First-principles data

According to r2SCAN+SOC, a sheet of W2ReMoS6Se2 has a computed band-gap energy of 0.00 eV.
According to AM05, the (100) surface of Rh7Al3 (C2/m) (12.8 Å film) (remark: doubtful: it includes the strain energy of another functional's geometry) has a surface energy γ of 2.49 J m-2.